Relaxed structures from a DFT study of atomic H adsorbed on Ru(10-15) precovered with 2.4 acac per nm²

They can include metastable forms and reference structures, such as a clean host or a free molecule. Learned potentials proposed many of the starting structures, and made any amorphous part.

A slab (C20H29O8Ru100), relaxed in rev-vdW-DF2 with the first 50 atoms held:
157
Lattice="14.2115 0 0 -6.4626 11.9131 0 0 0 25" pbc="T T F"
Ru 7.378 0.919 6
Ru 6.086 3.301 6
Ru 4.793 5.684 6
Ru 3.501 8.067 6
Ru 2.208 10.449 6
Ru 0.273 0.148 6.134
Ru -1.02 2.53 6.134
Ru -2.312 4.913 6.134
Ru -3.605 7.296 6.134
Ru -4.897 9.678 6.134
Ru 4.793 1.058 6.803
Ru 3.501 3.441 6.803
Ru 2.208 5.824 6.803
Ru 0.916 8.206 6.803
Ru -0.377 10.589 6.803
Ru 11.899 0.287 6.937
Ru 10.607 2.67 6.937
Ru 9.314 5.053 6.937
Ru 8.022 7.435 6.937
Ru 6.729 9.818 6.937
Ru 2.208 1.198 7.607
Ru 0.916 3.581 7.607
Ru -0.377 5.963 7.607
Ru -1.669 8.346 7.607
Ru -2.962 10.729 7.607
Ru 9.314 0.427 7.741
Ru 8.022 2.81 7.741
Ru 6.729 5.192 7.741
Ru 5.437 7.575 7.741
Ru 4.144 9.957 7.741
Ru -0.377 1.338 8.411
Ru -1.669 3.72 8.411
Ru -2.962 6.103 8.411
Ru -4.254 8.485 8.411
Ru -5.547 10.868 8.411
Ru 6.729 0.567 8.544
Ru 5.437 2.949 8.544
Ru 4.144 5.332 8.544
Ru 2.852 7.714 8.544
Ru 1.559 10.097 8.544
Ru 11.25 1.477 9.214
Ru 9.957 3.86 9.214
Ru 8.665 6.242 9.214
Ru 7.372 8.625 9.214
Ru 6.08 11.008 9.214
Ru 4.144 0.706 9.348
Ru 2.852 3.089 9.348
Ru 1.559 5.471 9.348
Ru 0.267 7.854 9.348
Ru -1.026 10.237 9.348
Ru 8.676 1.622 10.024
Ru 7.375 3.996 10.006
Ru 6.084 6.386 10.022
Ru 4.793 8.767 10.025
Ru 3.508 11.155 10.018
Ru 1.573 0.853 10.116
Ru 0.282 3.232 10.119
Ru -1.014 5.624 10.13
Ru -2.302 7.999 10.143
Ru -3.601 10.378 10.13
Ru 6.08 1.761 10.786
Ru 4.795 4.14 10.767
Ru 3.496 6.525 10.786
Ru 2.2 8.902 10.783
Ru 0.917 11.288 10.754
Ru 13.184 0.972 10.945
Ru 11.889 3.361 10.933
Ru 10.589 5.746 10.946
Ru 8.006 10.518 10.947
Ru 9.304 8.131 10.954
Ru 2.189 4.254 11.624
Ru -1.713 11.417 11.61
Ru 10.582 1.111 11.721
Ru 3.497 1.894 11.663
Ru 9.296 3.495 11.729
Ru 7.983 5.846 11.705
Ru 0.901 6.669 11.664
Ru 6.703 8.272 11.696
Ru -0.398 9.035 11.654
Ru 5.417 10.64 11.72
Ru 0.897 2.014 12.325
Ru -0.385 4.347 12.312
Ru -3.011 9.2 12.334
Ru -4.269 11.579 12.32
Ru -1.71 6.746 12.383
Ru 2.822 10.793 12.446
Ru 7.972 1.249 12.457
Ru 6.684 3.619 12.461
Ru 5.387 6.003 12.52
Ru 4.077 8.435 12.466
Ru 12.586 2.186 13.091
Ru 11.325 4.575 13.117
Ru 8.687 9.388 13.13
Ru 9.931 6.945 13.187
Ru 7.462 11.73 13.192
Ru 5.487 1.404 13.292
Ru 4.128 3.781 13.262
Ru 2.813 6.207 13.288
Ru 1.564 8.614 13.295
Ru 0.272 10.931 13.259
H 8.441 7.729 13.768
O -1.931 5.998 14.442
O 5.734 6.397 14.579
O 12.91 0.934 14.756
O 10.29 3.958 14.81
H 7.632 4.088 14.902
C -2.941 6.809 14.916
H -1.701 8.541 14.9
O 7.992 10.505 14.864
H 5.649 8.942 14.981
H 3.353 11.356 14.995
C 4.733 6.999 15.124
O 6.249 1.382 15.237
H 1.441 3.645 15.227
O 4.054 4.038 15.22
C 3.115 5.004 15.236
O 1.687 9.237 15.217
C 1.345 10.556 15.222
C 9.556 4.923 15.26
C 9.994 6.277 15.335
C 5.699 0.19 15.372
C 3.452 6.408 15.378
C -0.048 10.849 15.419
H 8.589 0.638 15.542
H 3.711 1.045 15.475
H -2.731 11.164 15.468
H 0.985 5.335 15.588
C -2.402 8.043 15.587
C 2.452 11.505 15.618
C 8.198 4.529 15.749
C 1.756 4.565 15.741
C 4.98 8.388 15.657
H -0.67 9.983 15.655
C 4.249 0.152 15.827
H -3.205 8.745 15.845
H 4.042 8.939 15.81
H 9.371 6.943 15.932
H 2.735 7.045 15.905
C 12.769 0.741 16.029
H 7.619 5.37 16.145
C 7.661 10.542 16.118
H 11.007 1.926 16.248
H 8.287 3.727 16.499
H -1.851 7.761 16.503
H 7.954 8.463 16.477
H 5.488 8.286 16.634
H 12.5 2.751 16.68
H 2.733 11.289 16.667
C 6.871 11.552 16.686
C 11.977 1.782 16.751
H 1.835 4.349 16.823
H 4.228 0.161 16.932
C 8.198 9.424 16.957
H -4.915 9.496 17.008
H 11.822 1.527 17.806
H 6.682 11.475 17.756
H 7.794 9.44 17.976

A slab (C20H29O8Ru100), relaxed in rev-vdW-DF2 with the first 50 atoms held:
157
Lattice="14.2115 0 0 -6.4626 11.9131 0 0 0 25" pbc="T T F"
Ru 7.378 0.919 6
Ru 6.086 3.301 6
Ru 4.793 5.684 6
Ru 3.501 8.067 6
Ru 2.208 10.449 6
Ru 0.273 0.148 6.134
Ru -1.02 2.53 6.134
Ru -2.312 4.913 6.134
Ru -3.605 7.296 6.134
Ru -4.897 9.678 6.134
Ru 4.793 1.058 6.803
Ru 3.501 3.441 6.803
Ru 2.208 5.824 6.803
Ru 0.916 8.206 6.803
Ru -0.377 10.589 6.803
Ru 11.899 0.287 6.937
Ru 10.607 2.67 6.937
Ru 9.314 5.053 6.937
Ru 8.022 7.435 6.937
Ru 6.729 9.818 6.937
Ru 2.208 1.198 7.607
Ru 0.916 3.581 7.607
Ru -0.377 5.963 7.607
Ru -1.669 8.346 7.607
Ru -2.962 10.729 7.607
Ru 9.314 0.427 7.741
Ru 8.022 2.81 7.741
Ru 6.729 5.192 7.741
Ru 5.437 7.575 7.741
Ru 4.144 9.957 7.741
Ru -0.377 1.338 8.411
Ru -1.669 3.72 8.411
Ru -2.962 6.103 8.411
Ru -4.254 8.485 8.411
Ru -5.547 10.868 8.411
Ru 6.729 0.567 8.544
Ru 5.437 2.949 8.544
Ru 4.144 5.332 8.544
Ru 2.852 7.714 8.544
Ru 1.559 10.097 8.544
Ru 11.25 1.477 9.214
Ru 9.957 3.86 9.214
Ru 8.665 6.242 9.214
Ru 7.372 8.625 9.214
Ru 6.08 11.008 9.214
Ru 4.144 0.706 9.348
Ru 2.852 3.089 9.348
Ru 1.559 5.471 9.348
Ru 0.267 7.854 9.348
Ru -1.026 10.237 9.348
Ru 8.669 1.621 10.024
Ru 7.382 4.001 10.024
Ru 6.09 6.388 10.015
Ru 4.797 8.77 10.028
Ru 3.495 11.147 10.009
Ru 1.572 0.859 10.131
Ru 0.285 3.235 10.136
Ru -1.018 5.618 10.123
Ru -2.304 7.999 10.116
Ru -3.597 10.382 10.12
Ru 3.499 6.514 10.749
Ru 6.083 1.761 10.788
Ru 4.786 4.138 10.783
Ru 2.2 8.909 10.788
Ru 0.908 11.292 10.763
Ru 11.89 3.369 10.939
Ru 9.307 8.124 10.944
Ru 8.006 10.51 10.945
Ru 13.175 0.975 10.954
Ru 10.591 5.75 10.955
Ru 0.869 6.652 11.607
Ru -1.684 11.401 11.624
Ru 10.575 1.109 11.709
Ru 3.487 1.904 11.668
Ru 9.303 3.502 11.706
Ru 2.191 4.272 11.652
Ru 7.999 5.874 11.718
Ru 6.712 8.251 11.716
Ru -0.385 9.042 11.665
Ru 5.427 10.649 11.743
Ru -0.42 4.446 12.322
Ru -1.699 6.796 12.327
Ru -2.98 9.164 12.323
Ru -4.261 11.502 12.315
Ru 0.873 1.988 12.38
Ru 5.408 6.031 12.443
Ru 7.972 1.239 12.518
Ru 6.664 3.674 12.468
Ru 4.089 8.385 12.472
Ru 2.784 10.766 12.482
Ru 12.533 2.226 13.146
Ru 11.299 4.592 13.121
Ru 8.719 9.335 13.092
Ru 7.454 11.733 13.15
Ru 10.019 6.971 13.182
H 4.421 10.118 13.229
Ru 5.395 1.442 13.294
Ru 4.15 3.849 13.298
Ru 2.86 6.167 13.26
Ru 1.593 8.54 13.29
Ru 0.255 10.926 13.269
O 0.596 1.282 14.46
O 8.293 1.585 14.593
O 10.502 5.657 14.847
O 9.058 8.094 14.768
O 6.365 11.176 14.847
C -0.421 2.109 14.895
H 0.84 3.822 14.905
H 8.206 4.15 14.906
H 5.917 6.589 15.022
C 7.286 2.212 15.111
C 5.631 0.245 15.241
O 4.247 4.471 15.219
C 3.906 5.793 15.225
O 2.341 8.531 15.247
H -2.543 10.849 15.202
O 0.079 11.162 15.217
C 12.112 0.211 15.332
C 12.493 1.587 15.288
C 6.006 1.636 15.393
C 2.51 6.086 15.417
C 1.794 7.341 15.382
H -0.177 6.406 15.453
H -0.19 8.2 15.492
H 9.99 0.394 15.58
H 3.513 0.631 15.601
C 0.116 3.337 15.577
C 7.536 3.617 15.599
H 1.889 5.218 15.646
C 5.01 6.737 15.637
H 4.688 7.784 15.56
H 6.601 4.175 15.739
C -2.202 11.748 15.736
H -0.685 4.052 15.808
C 0.342 7.299 15.83
H 5.298 2.292 15.907
H 11.866 2.263 15.871
H 4.172 10.664 15.887
C 8.865 7.862 16.027
C 4.368 11.737 16.011
C 10.179 5.718 16.102
H 7.084 9.022 16.225
H 0.638 3.053 16.509
H 10.431 3.638 16.493
H 8.046 3.542 16.576
H 5.28 6.518 16.689
C 9.403 6.739 16.671
C 8.044 8.883 16.747
H 8.557 9.86 16.701
H -2.129 11.505 16.812
H 0.317 7.287 16.935
C 10.697 4.601 16.956
H -2.414 4.652 17.003
H 10.878 0.069 17.085
H 9.196 6.649 17.737
H 7.868 8.611 17.794
H 10.299 4.64 17.976

A slab (C20H29O8Ru100), relaxed in rev-vdW-DF2 with the first 50 atoms held:
157
Lattice="14.2115 0 0 -6.4626 11.9131 0 0 0 25" pbc="T T F"
Ru 7.378 0.919 6
Ru 6.086 3.301 6
Ru 4.793 5.684 6
Ru 3.501 8.067 6
Ru 2.208 10.449 6
Ru 0.273 0.148 6.134
Ru -1.02 2.53 6.134
Ru -2.312 4.913 6.134
Ru -3.605 7.296 6.134
Ru -4.897 9.678 6.134
Ru 4.793 1.058 6.803
Ru 3.501 3.441 6.803
Ru 2.208 5.824 6.803
Ru 0.916 8.206 6.803
Ru -0.377 10.589 6.803
Ru 11.899 0.287 6.937
Ru 10.607 2.67 6.937
Ru 9.314 5.053 6.937
Ru 8.022 7.435 6.937
Ru 6.729 9.818 6.937
Ru 2.208 1.198 7.607
Ru 0.916 3.581 7.607
Ru -0.377 5.963 7.607
Ru -1.669 8.346 7.607
Ru -2.962 10.729 7.607
Ru 9.314 0.427 7.741
Ru 8.022 2.81 7.741
Ru 6.729 5.192 7.741
Ru 5.437 7.575 7.741
Ru 4.144 9.957 7.741
Ru -0.377 1.338 8.411
Ru -1.669 3.72 8.411
Ru -2.962 6.103 8.411
Ru -4.254 8.485 8.411
Ru -5.547 10.868 8.411
Ru 6.729 0.567 8.544
Ru 5.437 2.949 8.544
Ru 4.144 5.332 8.544
Ru 2.852 7.714 8.544
Ru 1.559 10.097 8.544
Ru 11.25 1.477 9.214
Ru 9.957 3.86 9.214
Ru 8.665 6.242 9.214
Ru 7.372 8.625 9.214
Ru 6.08 11.008 9.214
Ru 4.144 0.706 9.348
Ru 2.852 3.089 9.348
Ru 1.559 5.471 9.348
Ru 0.267 7.854 9.348
Ru -1.026 10.237 9.348
Ru 8.665 1.615 10.001
Ru 7.377 4.003 10.025
Ru 6.086 6.382 10.022
Ru 4.797 8.769 10.021
Ru 3.501 11.155 10.027
Ru 1.574 0.851 10.119
Ru 0.277 3.243 10.13
Ru -1.007 5.615 10.138
Ru -2.309 7.999 10.125
Ru -3.596 10.381 10.115
Ru 6.09 1.759 10.77
Ru 4.79 4.145 10.786
Ru 3.49 6.511 10.778
Ru 2.208 8.906 10.757
Ru 0.903 11.296 10.783
Ru 13.181 0.971 10.943
Ru 11.887 3.36 10.941
Ru 10.596 5.754 10.938
Ru 9.299 8.135 10.954
Ru 8.009 10.503 10.951
Ru 3.481 1.871 11.622
Ru -0.422 9.038 11.607
Ru 10.583 1.125 11.725
Ru 9.279 3.478 11.713
Ru 2.192 4.289 11.667
Ru 8.008 5.886 11.705
Ru 0.895 6.653 11.65
Ru 6.714 8.249 11.715
Ru 5.416 10.646 11.733
Ru -1.673 11.423 11.665
Ru 0.908 1.973 12.314
Ru -1.713 6.823 12.325
Ru -2.99 9.178 12.325
Ru -4.268 11.547 12.322
Ru -0.428 4.369 12.386
Ru 7.984 1.24 12.462
Ru 6.678 3.624 12.523
Ru 5.365 6.055 12.469
Ru 4.11 8.395 12.466
Ru 2.789 10.78 12.476
Ru 12.607 2.194 13.126
Ru 11.218 4.592 13.139
Ru 10.009 6.977 13.12
Ru 7.449 11.734 13.099
Ru 8.733 9.349 13.186
H 4.461 10.139 13.221
Ru 5.419 1.398 13.262
Ru 4.102 3.819 13.287
Ru 2.847 6.228 13.302
Ru 1.56 8.548 13.261
Ru 0.311 10.934 13.299
O -0.743 3.621 14.47
O 6.998 4.039 14.585
O 11.461 1.592 14.756
O 9.208 8.038 14.849
O 7.749 10.462 14.759
H 8.771 1.795 14.878
C -1.768 4.435 14.91
H -0.493 6.128 14.965
H 6.829 6.591 14.963
C 5.977 4.619 15.12
H 2.76 1.194 15.219
O 5.368 1.642 15.222
C 10.729 2.544 15.23
C 4.408 2.587 15.241
O 2.863 6.815 15.234
C 11.142 3.906 15.278
C 2.519 8.134 15.278
H 4.546 8.896 15.297
O 0.99 10.882 15.271
C 4.713 3.997 15.383
C 1.117 8.43 15.395
H -1.561 8.783 15.368
C 0.42 9.697 15.363
H -1.558 10.576 15.432
H 2.272 2.873 15.59
C -1.238 5.651 15.618
C 6.181 6.019 15.644
H 0.474 7.567 15.572
C 3.057 2.117 15.739
C 9.389 2.126 15.744
H 3.288 10.109 15.711
H -2.035 6.373 15.835
H 5.227 6.54 15.797
C 3.586 9.057 15.812
C -1.043 9.665 15.771
H 3.981 4.616 15.909
H 10.504 4.574 15.857
C 7.538 10.223 16.015
C 8.86 8.085 16.098
H 5.758 11.388 16.181
H 8.845 2.931 16.251
H 9.488 1.244 16.393
H 9.106 6.001 16.466
H -0.739 5.355 16.559
H 6.695 5.939 16.619
H 13.685 0.3 16.709
C 8.071 9.1 16.661
C 6.704 11.239 16.727
H 3.139 1.896 16.819
C 9.361 6.957 16.948
H 3.728 8.826 16.885
H -1.098 9.638 16.875
H -3.752 7.009 17.021
H 7.844 9 17.722
H 6.498 10.953 17.765
H 8.94 6.982 17.96

A slab (C20H29O8Ru100), relaxed in rev-vdW-DF2 with the first 50 atoms held:
157
Lattice="14.2115 0 0 -6.4626 11.9131 0 0 0 25" pbc="T T F"
Ru 7.378 0.919 6
Ru 6.086 3.301 6
Ru 4.793 5.684 6
Ru 3.501 8.067 6
Ru 2.208 10.449 6
Ru 0.273 0.148 6.134
Ru -1.02 2.53 6.134
Ru -2.312 4.913 6.134
Ru -3.605 7.296 6.134
Ru -4.897 9.678 6.134
Ru 4.793 1.058 6.803
Ru 3.501 3.441 6.803
Ru 2.208 5.824 6.803
Ru 0.916 8.206 6.803
Ru -0.377 10.589 6.803
Ru 11.899 0.287 6.937
Ru 10.607 2.67 6.937
Ru 9.314 5.053 6.937
Ru 8.022 7.435 6.937
Ru 6.729 9.818 6.937
Ru 2.208 1.198 7.607
Ru 0.916 3.581 7.607
Ru -0.377 5.963 7.607
Ru -1.669 8.346 7.607
Ru -2.962 10.729 7.607
Ru 9.314 0.427 7.741
Ru 8.022 2.81 7.741
Ru 6.729 5.192 7.741
Ru 5.437 7.575 7.741
Ru 4.144 9.957 7.741
Ru -0.377 1.338 8.411
Ru -1.669 3.72 8.411
Ru -2.962 6.103 8.411
Ru -4.254 8.485 8.411
Ru -5.547 10.868 8.411
Ru 6.729 0.567 8.544
Ru 5.437 2.949 8.544
Ru 4.144 5.332 8.544
Ru 2.852 7.714 8.544
Ru 1.559 10.097 8.544
Ru 11.25 1.477 9.214
Ru 9.957 3.86 9.214
Ru 8.665 6.242 9.214
Ru 7.372 8.625 9.214
Ru 6.08 11.008 9.214
Ru 4.144 0.706 9.348
Ru 2.852 3.089 9.348
Ru 1.559 5.471 9.348
Ru 0.267 7.854 9.348
Ru -1.026 10.237 9.348
Ru 8.665 1.615 10.001
Ru 7.377 4.003 10.025
Ru 6.086 6.382 10.022
Ru 4.797 8.769 10.021
Ru 3.501 11.155 10.027
Ru 1.574 0.851 10.119
Ru 0.277 3.243 10.13
Ru -1.007 5.615 10.138
Ru -2.309 7.999 10.124
Ru -3.596 10.381 10.115
Ru 6.09 1.759 10.77
Ru 4.79 4.145 10.786
Ru 3.49 6.511 10.778
Ru 2.208 8.906 10.757
Ru 0.903 11.296 10.783
Ru 13.181 0.971 10.943
Ru 11.887 3.36 10.941
Ru 10.595 5.754 10.938
Ru 9.299 8.135 10.954
Ru 8.009 10.503 10.951
Ru 3.481 1.871 11.622
Ru -0.422 9.038 11.607
Ru 10.583 1.125 11.726
Ru 9.279 3.478 11.713
Ru 2.192 4.289 11.667
Ru 8.008 5.886 11.705
Ru 0.895 6.653 11.65
Ru 6.714 8.249 11.715
Ru 5.416 10.646 11.734
Ru -1.673 11.423 11.665
Ru 0.908 1.973 12.314
Ru -1.713 6.823 12.325
Ru -2.99 9.178 12.325
Ru -4.268 11.547 12.322
Ru -0.428 4.369 12.386
Ru 7.983 1.241 12.462
Ru 6.678 3.625 12.524
Ru 5.365 6.055 12.469
Ru 4.11 8.395 12.466
Ru 2.789 10.781 12.476
Ru 12.607 2.195 13.127
Ru 11.218 4.592 13.139
Ru 10.009 6.977 13.12
Ru 7.449 11.734 13.099
Ru 8.733 9.35 13.186
H 4.461 10.139 13.221
Ru 5.42 1.398 13.262
Ru 4.102 3.818 13.288
Ru 2.847 6.228 13.302
Ru 1.56 8.548 13.261
Ru 0.311 10.934 13.299
O -0.744 3.62 14.471
O 6.996 4.039 14.585
O 11.457 1.592 14.754
O 9.206 8.037 14.849
O 7.749 10.462 14.76
H 8.756 1.835 14.879
C -1.769 4.434 14.91
H -0.494 6.127 14.966
H 6.828 6.591 14.963
C 5.975 4.619 15.12
H 2.757 1.196 15.216
O 5.365 1.641 15.222
C 10.727 2.543 15.232
C 4.406 2.586 15.241
O 2.861 6.815 15.234
C 11.14 3.906 15.279
C 2.518 8.134 15.277
H 4.545 8.895 15.296
O 0.991 10.883 15.271
C 4.711 3.996 15.384
C 1.116 8.431 15.395
H -1.562 8.786 15.371
C 0.42 9.698 15.363
H -1.557 10.579 15.434
H 2.27 2.874 15.593
C -1.24 5.651 15.618
C 6.177 6.019 15.642
H 0.473 7.568 15.572
C 3.055 2.116 15.739
C 9.388 2.127 15.748
H 3.288 10.108 15.711
H -2.037 6.373 15.834
H 5.223 6.54 15.792
C 3.586 9.056 15.812
C -1.043 9.668 15.773
H 3.979 4.616 15.909
H 10.503 4.574 15.858
C 7.532 10.22 16.013
C 8.854 8.081 16.096
H 5.747 11.379 16.175
H 8.86 2.922 16.287
H 9.481 1.222 16.366
H 9.097 5.996 16.461
H -0.743 5.356 16.561
H 6.687 5.94 16.619
H 13.67 0.295 16.707
C 8.062 9.095 16.659
C 6.692 11.232 16.724
H 3.137 1.891 16.818
C 9.352 6.952 16.945
H 3.728 8.824 16.885
H -1.096 9.642 16.877
H -3.761 7.002 17.02
H 7.832 8.993 17.719
H 6.485 10.945 17.761
H 8.929 6.976 17.957
